Relaxed structures from a DFT study of a Si vacancy near the interface of SiO2 on Si(001) (model 3)

They can include metastable forms and reference structures, such as a clean host or a free molecule. Learned potentials proposed many of the starting structures, and made any amorphous part.

A periodic cell (H6O69Si132, charge -4), relaxed in r2SCAN:
207
Lattice="10.8886 0 0 0 10.8886 0 0.5359 0.1607 30.0152" pbc="T T T"
O 2.809 8.199 0.144
O 8.317 2.707 0.241
Si 4.391 4.093 0.705
Si 1.67 7.115 0.674
Si 3.922 9.311 0.68
Si 1.315 1.281 0.767
Si 7.253 1.579 0.832
Si 7.468 7.386 0.832
Si 9.144 9.09 0.801
Si 9.429 3.748 0.9
Si 2.808 5.406 1.871
Si 2.839 0.025 2.01
Si 8.34 5.51 1.991
Si 0.083 8.211 2.005
Si 5.57 8.217 1.96
Si 5.682 2.77 2.097
Si 8.294 10.837 2.112
Si 10.917 2.569 2.203
Si 1.477 4.062 3.326
Si 4.207 6.769 3.274
Si 4.225 1.388 3.36
Si 6.987 4.176 3.424
Si 9.713 6.788 3.406
Si 1.452 9.564 3.378
Si 6.831 9.57 3.427
Si 9.602 1.25 3.557
Si 2.848 8.146 4.625
Si 2.845 2.739 4.68
Si 8.275 2.743 4.747
Si 0.157 5.412 4.725
Si 5.54 5.477 4.709
Si 8.271 8.17 4.658
Si 5.523 0.039 4.768
Si 0.131 10.838 4.819
Si 1.512 6.805 6.049
Si 1.489 1.38 6.078
Si 6.904 1.401 6.103
Si 4.191 4.1 6.061
Si 9.664 4.069 6.091
Si 6.917 6.834 6.054
Si 4.164 9.507 6.056
Si 9.609 9.485 6.098
Si 11.011 2.715 7.441
Si 5.542 2.755 7.424
Si 8.273 5.445 7.384
Si 2.849 5.457 7.424
Si 11 8.134 7.399
Si 5.551 8.178 7.414
Si 2.821 10.88 7.402
Si 8.272 10.899 7.421
Si 4.179 1.37 8.741
Si 9.631 1.364 8.806
Si 1.484 4.085 8.78
Si 6.92 4.107 8.777
Si 4.201 6.82 8.803
Si 9.631 6.787 8.752
Si 1.453 9.521 8.76
Si 6.902 9.545 8.78
Si 2.854 2.721 10.122
Si 10.985 5.434 10.108
Si 2.814 8.192 10.14
Si 8.277 8.156 10.097
Si 5.519 10.923 10.104
Si 10.998 10.868 10.139
Si 8.257 2.744 10.15
Si 5.573 5.455 10.154
Si 1.5 1.351 11.475
Si 6.844 1.391 11.486
Si 4.216 4.065 11.507
Si 9.629 4.117 11.509
Si 1.45 6.784 11.466
Si 6.926 6.839 11.511
Si 9.63 9.49 11.482
Si 4.17 9.59 11.496
Si 11.025 2.716 12.785
Si 2.855 5.457 12.808
Si 5.542 8.237 12.819
Si 8.181 10.838 12.751
Si 8.278 5.484 12.901
Si 10.955 8.09 12.857
Si 2.829 10.929 12.925
Si 5.536 2.734 12.955
Si 9.579 1.315 13.984
Si 1.513 4.067 14.147
Si 4.252 6.811 14.147
Si 1.459 9.448 14.162
Si 6.922 9.523 14.249
Si 6.854 4.201 14.279
Si 9.549 6.886 14.347
Si 4.16 1.394 14.397
Si 10.828 10.758 15.338
Si 8.346 2.735 15.388
Si 11.043 5.429 15.482
Si 2.906 8.163 15.539
Si 5.841 5.898 15.589
Si 2.992 3.024 15.705
Si 5.612 10.897 15.69
Si 8.032 8.101 15.75
O 0.967 0.908 16.11
Si 10.021 3.721 16.708
Si 4.209 4.723 16.695
Si 1.736 6.567 16.801
Si 9.293 9.769 16.773
Si 7.289 1.268 16.854
Si 4.516 9.212 16.95
Si 0.736 2.08 17.195
O 2.252 2.67 17.194
O 2.964 5.625 17.348
O 8.35 0.122 17.379
O 4.878 3.974 18.006
H 9.523 4.14 18.041
H 3.734 9.898 18.038
O 6.888 2.241 18.141
O 0.891 7.114 18.106
O 10.042 9.16 18.138
O 11.153 1.341 18.572
Si 5.974 8.124 18.575
Si 6.25 3.611 18.738
O 7.26 4.894 18.76
O 9.224 6.724 18.808
Si 10.482 7.758 18.803
Si 7.664 6.426 19.203
O 6.306 9.579 19.389
O 4.861 7.412 19.636
Si 10.89 1.221 20.137
O 5.838 3.27 20.274
O 10.967 8.087 20.333
O 4.85 0.8 20.528
O 9.306 1.152 20.555
Si 5.744 10.342 20.698
O 0.659 10.72 20.688
O 0.663 2.522 20.815
O 7.72 6.384 20.868
O 3.287 2.846 20.968
Si 4.81 2.332 21.077
Si 4.568 7.682 21.192
Si 10.899 9.366 21.302
O 1.651 4.879 21.446
O 3.042 7.233 21.522
O 4.837 9.258 21.522
O 7.027 10.871 21.535
Si 1.853 3.256 21.6
O 9.331 9.646 21.625
Si 8.605 0.201 21.673
O 5.517 6.801 22.173
Si 2.358 6.023 22.341
Si 6.999 6.17 22.289
O 5.307 2.461 22.628
O 6.95 4.598 22.715
O 0.77 9.069 22.696
O 8.851 0.864 23.126
O 1.691 2.751 23.127
O 3.513 5.221 23.146
O 1.346 6.636 23.444
O 7.74 6.975 23.489
Si 6.203 3.433 23.563
H 2.078 3.241 23.86
Si 0.698 8.038 23.928
O 10.072 7.743 24.348
O 7.235 2.502 24.389
Si 8.129 1.162 24.531
O 5.278 4.165 24.676
Si 3.942 5.061 24.685
Si 8.634 7.217 24.806
O 7.219 10.768 24.97
O 1.463 8.663 25.189
O 2.709 4.241 25.35
O 4.163 6.508 25.352
O 9.322 1.441 25.58
O 8.774 5.801 25.592
O 8.016 8.364 25.781
O 5.485 8.793 25.768
H 2.905 10.589 25.93
Si 6.918 9.541 26.001
O 0.762 2.69 26.197
Si 2.179 9.418 26.433
Si 4.586 7.619 26.46
Si 10.171 2.222 26.708
Si 2.033 3.573 26.665
O 9.37 3.594 27.05
O 3.252 8.337 27.033
Si 8.996 5.176 27.076
O 3.143 2.621 27.339
O 5.306 4.156 27.448
O 1.078 9.914 27.507
O 6.932 10.188 27.481
O 1.632 4.775 27.646
O 5.424 6.823 27.594
O 5.379 1.44 27.752
O 10.206 6.021 27.758
O 10.385 1.158 27.904
O 7.613 5.346 27.875
Si 4.585 2.817 28.05
Si 6.035 5.429 28.177
Si 6.141 0.235 28.557
Si 0.592 5.519 28.649
Si 11.07 10.732 28.603
O 9.966 9.731 29.221
O 1.395 6.725 29.338
O 5.072 10.194 29.328
H 7.692 7.292 29.417
O 7.194 0.951 29.525
O 4.423 3.11 29.622
O 10.915 4.423 29.667
O 1.089 0.322 29.83
H 2.362 2.432 29.827
O 5.772 5.33 29.763

A periodic cell (H6O69Si132, charge +1, net moment 1 μB), relaxed in r2SCAN:
207
Lattice="10.8886 0 0 0 10.8886 0 0.5359 0.1607 30.0152" pbc="T T T"
O 2.814 8.209 0.135
O 8.319 2.721 0.24
Si 1.664 7.122 0.604
Si 3.938 9.329 0.603
Si 1.286 1.291 0.699
Si 4.398 4.096 0.651
Si 7.45 7.385 0.747
Si 9.143 9.094 0.729
Si 7.257 1.578 0.779
Si 9.433 3.782 0.84
Si 2.814 5.418 1.831
Si 2.838 0.051 1.945
Si 8.316 5.531 1.95
Si 5.576 8.219 1.915
Si 0.09 8.219 1.961
Si 5.678 2.771 2.063
Si 8.309 10.847 2.076
Si 0.048 2.621 2.165
Si 4.216 6.775 3.232
Si 4.223 1.392 3.315
Si 1.482 4.1 3.299
Si 1.454 9.588 3.32
Si 6.98 4.181 3.382
Si 9.707 6.8 3.355
Si 6.835 9.576 3.378
Si 9.63 1.27 3.499
Si 2.844 8.165 4.598
Si 5.525 0.045 4.736
Si 8.287 2.746 4.727
Si 2.848 2.752 4.663
Si 0.152 5.441 4.708
Si 5.549 5.486 4.692
Si 8.266 8.176 4.657
Si 0.141 10.855 4.794
Si 4.198 4.113 6.037
Si 1.507 6.83 6.024
Si 6.915 6.837 6.049
Si 4.162 9.526 6.022
Si 1.494 1.393 6.056
Si 6.903 1.405 6.07
Si 9.67 4.085 6.062
Si 9.612 9.504 6.069
Si 11.013 2.727 7.423
Si 5.548 2.763 7.406
Si 8.283 5.449 7.381
Si 2.846 5.474 7.4
Si 5.538 8.198 7.395
Si 10.996 8.153 7.387
Si 2.826 10.896 7.391
Si 8.266 10.907 7.405
Si 4.183 1.39 8.725
Si 9.646 6.792 8.742
Si 1.44 9.544 8.734
Si 9.632 1.367 8.772
Si 1.489 4.099 8.751
Si 6.927 4.105 8.759
Si 4.191 6.84 8.774
Si 6.885 9.563 8.76
Si 5.519 0.064 10.097
Si 2.844 2.735 10.102
Si 8.27 2.731 10.129
Si 11.004 5.433 10.1
Si 5.573 5.471 10.105
Si 2.788 8.206 10.106
Si 8.262 8.161 10.056
Si 10.991 10.888 10.119
Si 4.22 4.098 11.447
Si 9.601 9.501 11.424
Si 4.12 9.627 11.433
Si 1.479 1.376 11.454
Si 6.864 1.4 11.486
Si 9.665 4.076 11.473
Si 1.453 6.8 11.457
Si 6.934 6.827 11.462
Si 5.509 8.258 12.681
Si 8.208 10.843 12.745
Si 11.037 2.715 12.823
Si 8.309 5.438 12.817
Si 2.876 5.466 12.779
Si 10.903 8.1 12.792
Si 5.547 2.799 12.889
Si 2.795 10.956 12.89
Si 9.578 1.313 14.037
Si 4.259 6.887 14.066
Si 1.359 9.481 14.085
Si 6.831 9.513 14.127
Si 1.537 4.112 14.154
Si 6.939 4.182 14.245
Si 4.16 1.478 14.281
Si 9.571 6.79 14.268
Si 2.749 8.124 15.389
Si 10.685 10.629 15.386
Si 5.588 0.093 15.524
Si 8.325 2.688 15.463
Si 11.056 5.42 15.535
Si 5.941 5.986 15.479
Si 7.805 7.852 15.518
Si 3.08 3.101 15.663
O 0.758 0.607 16.398
Si 4.021 9.623 16.601
Si 10.073 3.642 16.654
Si 4.352 4.81 16.826
Si 1.762 6.572 16.845
Si 9.05 9.5 16.81
Si 7.219 1.172 16.877
O 2.29 2.562 17.037
Si 0.766 2.003 17.227
O 3.064 5.701 17.368
O 8.172 10.795 17.359
H 3.237 10.414 17.612
O 5.078 4.118 18.108
O 1.021 7.224 18.144
O 9.814 8.878 18.116
O 6.744 2.044 18.176
Si 5.093 8.783 18.46
O 0.425 1.537 18.723
Si 6.313 3.438 18.9
O 9.486 6.388 18.894
Si 10.527 7.635 18.884
O 7.528 4.515 19.011
O 5.748 10.012 19.241
O 4.872 7.541 19.438
Si 8.79 5.212 19.793
H 9.778 4.186 20.11
Si 10.938 1.281 20.251
O 5.797 3.043 20.37
O 10.956 8.121 20.366
O 9.328 1.187 20.512
O 0.672 10.732 20.696
Si 5.621 10.419 20.842
O 4.584 0.737 20.984
O 0.629 2.537 21.049
O 3.249 2.948 21.073
O 8.289 5.963 21.143
Si 4.751 7.543 21.106
Si 4.703 2.328 21.319
O 7.05 10.906 21.33
O 3.233 7.123 21.43
Si 10.894 9.404 21.352
Si 8.603 0.266 21.641
O 1.631 4.925 21.573
O 5.07 9.072 21.558
O 5.811 6.524 21.719
O 9.328 9.71 21.654
Si 1.829 3.308 21.776
Si 7.208 5.966 22.336
Si 2.472 6.043 22.383
O 0.769 9.107 22.732
O 5.233 2.5 22.833
O 7.042 4.445 22.846
O 8.735 0.991 23.064
O 3.643 5.248 23.168
O 1.742 2.795 23.292
O 1.546 6.759 23.478
O 7.645 6.949 23.539
Si 6.21 3.401 23.759
H 2.13 3.295 24.019
Si 0.71 8.055 23.957
O 10.082 7.613 24.233
Si 8.147 1.143 24.559
O 7.178 2.435 24.602
Si 3.98 5.104 24.739
O 5.336 4.249 24.815
Si 8.65 7.166 24.797
O 7.314 10.685 24.929
O 1.343 8.693 25.278
O 2.731 4.275 25.36
O 4.147 6.565 25.372
O 9.402 1.401 25.536
O 8.771 5.737 25.555
O 8.095 8.318 25.8
O 5.547 8.785 25.769
H 2.868 10.622 25.861
Si 6.993 9.498 25.99
O 0.776 2.716 26.212
Si 2.178 9.463 26.435
Si 4.604 7.66 26.473
Si 10.188 2.215 26.686
Si 2.058 3.581 26.665
O 9.346 3.557 27.046
Si 8.992 5.141 27.044
O 3.282 8.41 27.03
O 3.165 2.612 27.32
O 5.313 4.166 27.468
O 6.998 10.187 27.457
O 5.421 6.843 27.616
O 1.149 9.967 27.578
O 5.415 1.449 27.73
O 1.691 4.781 27.666
O 10.214 5.996 27.704
O 10.383 1.172 27.91
O 7.628 5.358 27.873
Si 4.602 2.813 28.028
Si 6.048 5.446 28.159
Si 6.176 0.232 28.496
Si 0.603 5.53 28.591
Si 11.049 10.742 28.594
O 9.933 9.708 29.163
O 1.368 6.761 29.295
H 7.702 7.32 29.327
O 5.1 10.188 29.27
O 7.215 0.928 29.504
O 4.421 3.089 29.615
O 10.931 4.453 29.643
H 2.31 2.369 29.68
O 5.793 5.341 29.76
O 0.95 0.302 29.927

A periodic cell (H6O69Si132, charge +2), relaxed in r2SCAN:
207
Lattice="10.8886 0 0 0 10.8886 0 0.5359 0.1607 30.0152" pbc="T T T"
O 2.815 8.213 0.14
O 8.32 2.724 0.246
Si 4.407 4.098 0.644
Si 1.665 7.125 0.601
Si 3.938 9.333 0.599
Si 1.288 1.29 0.692
Si 7.451 7.385 0.739
Si 9.143 9.097 0.721
Si 7.258 1.58 0.778
Si 9.437 3.784 0.838
Si 2.819 5.419 1.829
Si 2.839 0.053 1.945
Si 8.316 5.533 1.95
Si 5.578 8.219 1.912
Si 0.09 8.222 1.96
Si 5.678 2.772 2.066
Si 8.311 10.846 2.078
Si 0.053 2.62 2.163
Si 4.218 6.777 3.228
Si 4.223 1.392 3.313
Si 1.484 4.101 3.295
Si 1.455 9.59 3.315
Si 6.981 4.183 3.38
Si 9.707 6.802 3.352
Si 6.835 9.575 3.375
Si 9.631 1.272 3.495
Si 2.845 8.165 4.596
Si 5.526 0.045 4.735
Si 8.288 2.747 4.726
Si 2.849 2.752 4.662
Si 0.152 5.441 4.705
Si 5.549 5.487 4.693
Si 8.266 8.175 4.657
Si 0.142 10.853 4.794
Si 4.199 4.113 6.034
Si 1.506 6.829 6.018
Si 6.914 6.838 6.049
Si 4.162 9.526 6.02
Si 1.495 1.393 6.053
Si 6.904 1.403 6.066
Si 9.667 4.088 6.061
Si 9.611 9.503 6.068
Si 11.011 2.728 7.418
Si 5.55 2.762 7.404
Si 8.278 5.45 7.387
Si 2.845 5.472 7.396
Si 10.996 8.148 7.385
Si 5.537 8.198 7.395
Si 2.826 10.895 7.391
Si 8.265 10.905 7.403
Si 4.187 1.387 8.723
Si 1.487 4.098 8.745
Si 9.644 6.793 8.745
Si 1.439 9.539 8.729
Si 9.632 1.367 8.764
Si 6.921 4.102 8.764
Si 4.189 6.839 8.77
Si 6.885 9.561 8.758
Si 5.52 0.058 10.099
Si 2.841 2.731 10.094
Si 8.271 2.725 10.126
Si 11.005 5.427 10.098
Si 5.562 5.47 10.109
Si 2.788 8.204 10.102
Si 8.259 8.162 10.059
Si 10.989 10.886 10.109
Si 1.484 1.364 11.444
Si 4.2 4.093 11.449
Si 9.602 9.511 11.424
Si 4.119 9.621 11.431
Si 6.866 1.398 11.486
Si 9.665 4.07 11.467
Si 1.447 6.8 11.453
Si 6.931 6.822 11.457
Si 5.507 8.251 12.676
Si 11.042 2.701 12.813
Si 8.308 5.429 12.805
Si 2.862 5.472 12.79
Si 10.904 8.108 12.783
Si 8.205 10.845 12.76
Si 5.534 2.791 12.877
Si 2.794 10.946 12.891
Si 9.618 1.293 14.06
Si 4.263 6.881 14.07
Si 1.365 9.469 14.093
Si 6.83 9.499 14.127
Si 1.54 4.072 14.168
Si 6.919 4.184 14.219
Si 9.557 6.799 14.244
Si 4.166 1.464 14.277
Si 8.264 2.664 15.444
Si 2.764 8.121 15.396
Si 10.69 10.584 15.42
Si 11.065 5.471 15.523
Si 5.941 5.973 15.477
Si 7.794 7.829 15.51
Si 5.586 10.962 15.523
Si 3.099 3.075 15.675
Si 10.166 3.543 16.354
O 0.746 0.511 16.499
Si 4.024 9.619 16.623
Si 4.372 4.787 16.834
Si 9.04 9.453 16.809
Si 7.212 1.123 16.896
Si 1.8 6.57 16.865
O 2.305 2.506 17.04
Si 0.787 1.953 17.23
O 3.08 5.675 17.378
O 8.173 10.757 17.362
H 3.228 10.429 17.606
O 5.109 4.097 18.105
O 1.036 7.207 18.147
O 9.804 8.821 18.104
O 6.751 2.011 18.179
Si 5.076 8.803 18.499
O 11.205 1.696 18.729
Si 6.335 3.411 18.908
O 9.526 6.322 18.882
Si 10.531 7.597 18.887
O 7.577 4.459 18.989
O 5.734 10.033 19.268
O 4.873 7.543 19.45
Si 8.802 5.183 19.811
H 9.786 4.161 20.157
Si 10.902 1.31 20.258
O 5.813 3.028 20.374
O 10.944 8.105 20.361
O 9.298 1.218 20.539
O 0.633 10.729 20.592
Si 5.604 10.427 20.878
O 4.567 0.746 21.009
O 0.645 2.507 21.096
O 3.258 2.974 21.059
O 8.267 5.968 21.119
Si 4.74 7.54 21.125
Si 4.702 2.339 21.331
Si 10.882 9.415 21.315
O 3.221 7.111 21.418
O 7.033 10.912 21.364
O 1.612 4.915 21.604
O 5.048 9.073 21.573
O 9.319 9.719 21.625
Si 8.589 0.273 21.661
O 5.806 6.529 21.734
Si 1.846 3.302 21.8
Si 7.21 5.974 22.339
Si 2.456 6.049 22.393
O 0.774 9.148 22.69
O 5.231 2.523 22.84
O 7.054 4.453 22.847
O 8.744 0.978 23.088
O 3.631 5.264 23.179
O 1.805 2.768 23.308
O 1.533 6.798 23.466
O 7.667 6.964 23.526
Si 6.215 3.417 23.766
Si 0.714 8.11 23.934
H 2.177 3.279 24.038
O 10.084 7.682 24.223
Si 8.142 1.148 24.577
O 7.181 2.446 24.603
Si 3.979 5.117 24.748
O 5.345 4.276 24.815
Si 8.665 7.194 24.79
O 7.297 10.697 24.941
O 1.365 8.76 25.238
O 2.737 4.276 25.368
O 4.137 6.578 25.38
O 8.809 5.763 25.54
O 9.393 1.405 25.558
O 8.086 8.326 25.798
O 5.538 8.794 25.782
H 2.892 10.663 25.893
Si 6.984 9.504 25.997
O 0.773 2.722 26.215
Si 2.182 9.498 26.429
Si 4.588 7.674 26.483
Si 10.184 2.23 26.696
Si 2.056 3.584 26.669
O 9.346 3.578 27.045
Si 8.994 5.162 27.033
O 3.264 8.426 27.03
O 3.159 2.614 27.329
O 5.304 4.174 27.467
O 7 10.188 27.467
O 5.396 6.854 27.632
O 1.132 9.986 27.562
O 5.418 1.457 27.729
O 1.686 4.787 27.666
O 10.207 6.011 27.718
O 7.617 5.384 27.84
O 10.38 1.197 27.931
Si 4.6 2.818 28.026
Si 6.041 5.457 28.151
Si 6.175 0.238 28.495
Si 0.6 5.538 28.59
Si 11.045 10.756 28.59
O 9.93 9.719 29.161
O 1.369 6.766 29.298
H 7.703 7.317 29.32
O 5.095 10.197 29.271
O 7.211 0.931 29.51
O 4.425 3.09 29.617
O 10.935 4.46 29.648
H 2.315 2.372 29.678
O 5.809 5.338 29.758
O 0.955 0.298 29.928

A periodic cell (H6O69Si132), relaxed in r2SCAN:
207
Lattice="10.8886 0 0 0 10.8886 0 0.5359 0.1607 30.0152" pbc="T T T"
O 8.315 2.734 0.245
O 2.813 8.217 0.155
Si 4.387 4.096 0.644
Si 1.669 7.12 0.617
Si 3.929 9.339 0.632
Si 1.286 1.28 0.699
Si 9.147 9.096 0.741
Si 7.252 1.587 0.776
Si 7.448 7.391 0.758
Si 9.434 3.785 0.858
Si 2.814 5.419 1.842
Si 5.576 8.228 1.93
Si 2.831 0.057 1.972
Si 8.315 5.538 1.964
Si 0.092 8.22 1.974
Si 5.67 2.777 2.063
Si 8.305 10.858 2.076
Si 0.044 2.61 2.171
Si 4.213 6.782 3.242
Si 4.22 1.406 3.332
Si 1.475 4.102 3.306
Si 1.45 9.594 3.341
Si 6.97 4.191 3.389
Si 9.703 6.812 3.373
Si 6.835 9.594 3.387
Si 9.62 1.277 3.51
Si 2.849 8.174 4.616
Si 2.845 2.768 4.679
Si 8.286 2.764 4.737
Si 0.153 5.454 4.72
Si 5.543 5.499 4.703
Si 8.267 8.201 4.671
Si 5.53 0.064 4.753
Si 0.135 10.871 4.807
Si 1.507 6.845 6.042
Si 4.17 9.54 6.04
Si 1.486 1.411 6.07
Si 6.907 1.428 6.088
Si 4.192 4.13 6.054
Si 9.665 4.106 6.077
Si 6.904 6.865 6.051
Si 9.614 9.528 6.093
Si 8.277 0.053 7.43
Si 5.548 2.786 7.422
Si 11.014 2.755 7.444
Si 2.847 5.495 7.424
Si 8.271 5.487 7.378
Si 5.551 8.222 7.427
Si 11.003 8.178 7.406
Si 2.821 10.908 7.396
Si 4.184 1.391 8.721
Si 9.632 6.825 8.742
Si 9.633 1.41 8.808
Si 1.49 4.123 8.781
Si 6.916 4.159 8.762
Si 4.186 6.869 8.8
Si 1.447 9.569 8.763
Si 6.916 9.591 8.791
Si 5.521 0.075 10.105
Si 2.864 2.737 10.103
Si 8.258 2.807 10.135
Si 5.574 5.516 10.135
Si 10.974 5.472 10.097
Si 2.791 8.231 10.148
Si 8.309 8.208 10.105
Si 11.008 10.928 10.148
Si 4.219 4.108 11.448
Si 1.514 1.397 11.485
Si 6.835 1.476 11.455
Si 9.645 4.146 11.503
Si 1.396 6.835 11.466
Si 6.937 6.897 11.482
Si 4.156 9.632 11.476
Si 9.655 9.553 11.5
Si 2.777 5.422 12.714
Si 8.187 10.944 12.692
Si 11.032 2.751 12.799
Si 5.531 8.273 12.776
Si 2.849 0.084 12.926
Si 5.539 2.83 12.923
Si 8.303 5.549 12.855
Si 10.993 8.179 12.925
Si 9.612 1.324 13.986
Si 4.156 6.789 13.97
Si 6.822 9.719 14.142
Si 1.476 4.121 14.18
Si 6.991 4.196 14.238
Si 4.154 1.509 14.34
Si 9.537 6.914 14.339
Si 1.609 9.459 14.257
Si 10.853 10.729 15.34
Si 8.498 2.813 15.418
Si 5.592 5.688 15.425
Si 11.082 5.548 15.528
Si 5.672 0.292 15.638
Si 3.188 8.14 15.589
Si 7.984 8.334 15.6
Si 2.946 3.017 15.716
O 0.876 0.949 16.124
Si 5.802 7.761 16.464
H 4.912 10.38 16.638
Si 10.114 3.821 16.779
Si 4.116 4.65 16.816
Si 1.825 6.669 16.844
Si 7.365 1.423 16.861
Si 9.265 9.835 16.864
O 2.276 2.601 17.209
Si 0.732 2.083 17.264
O 8.362 0.219 17.392
O 2.917 5.598 17.437
O 4.926 4.043 18.083
H 9.516 4.219 18.071
O 0.944 7.285 18.074
O 6.935 2.334 18.152
O 9.937 9.153 18.199
O 11.138 1.29 18.584
Si 6.286 3.651 18.842
Si 6.117 7.94 18.783
O 7.305 4.925 18.876
O 9.343 6.69 18.911
Si 10.535 7.802 18.877
O 6.179 9.54 19.249
Si 7.833 6.372 19.456
O 4.841 7.321 19.624
Si 10.909 1.226 20.174
O 5.855 3.24 20.335
O 11.058 8.153 20.366
O 4.861 0.767 20.505
O 9.325 1.138 20.548
Si 5.735 10.297 20.637
O 0.679 2.563 20.757
O 0.716 10.761 20.754
O 3.302 2.813 20.985
Si 4.814 2.281 21.119
O 7.937 6.25 21.081
Si 4.574 7.617 21.2
O 1.679 4.877 21.419
Si 10.97 9.406 21.382
O 7.071 10.768 21.398
O 3.048 7.223 21.532
O 4.88 9.192 21.477
Si 1.863 3.256 21.594
Si 8.616 0.186 21.663
O 9.395 9.658 21.676
O 5.565 6.709 22.092
Si 2.36 6.007 22.347
Si 7.02 6.087 22.406
O 5.321 2.369 22.663
O 6.936 4.522 22.815
O 0.83 9.076 22.767
O 8.765 0.905 23.093
O 1.658 2.742 23.108
O 3.53 5.215 23.138
O 1.34 6.606 23.444
Si 6.17 3.352 23.638
O 7.614 6.956 23.627
H 2.016 3.226 23.858
Si 0.679 7.991 23.954
O 10.026 7.702 24.267
Si 8.117 1.127 24.546
O 7.182 2.442 24.503
O 5.208 4.083 24.715
Si 3.918 5.037 24.684
Si 8.631 7.186 24.851
O 7.265 10.691 24.959
O 2.649 4.252 25.322
O 1.38 8.547 25.283
O 4.171 6.476 25.36
O 9.338 1.401 25.568
O 8.806 5.753 25.595
O 5.524 8.752 25.747
H 2.852 10.535 25.829
O 8.071 8.321 25.873
Si 6.953 9.491 26.004
O 0.755 2.671 26.196
Si 4.604 7.603 26.441
Si 2.175 9.377 26.421
Si 2.024 3.56 26.639
Si 10.168 2.194 26.694
O 3.287 8.341 27.03
O 9.368 3.556 27.08
Si 9.004 5.138 27.075
O 3.151 2.616 27.299
O 5.317 4.159 27.442
O 6.941 10.168 27.478
O 5.44 6.826 27.598
O 1.137 9.91 27.55
O 5.395 1.451 27.727
O 1.656 4.752 27.653
O 10.205 6.002 27.761
O 10.389 1.141 27.908
O 7.633 5.334 27.895
Si 4.585 2.82 28.008
Si 6.05 5.431 28.151
Si 6.15 0.242 28.507
Si 0.61 5.519 28.608
Si 11.066 10.711 28.579
O 9.947 9.694 29.173
O 1.399 6.745 29.298
H 7.698 7.325 29.339
O 5.072 10.223 29.306
O 7.206 0.946 29.496
O 4.404 3.104 29.596
H 2.316 2.374 29.697
O 10.956 4.451 29.679
O 5.78 5.338 29.751
O 0.997 0.279 29.894
